Computed values

[PBE0] Mg2Zr3O8 (P63mc): calculated smallest direct gap = 6.508 eV
[B3LYP] CuAu-ordered Ga0.5Al0.5N (P-4m2): calculated smallest direct gap = 4.377 eV
[GGA-PBE] CaPbTi2O5Te (Amm2) (remark: doubtful: the gap is so narrow that the bands may be crossed or inverted): calculated smallest direct gap = 0.087 eV
[r2SCAN meta-GGA] ordered Sn0.25Si0.75O2 (Cmmm): calculated smallest direct gap = 4.198 eV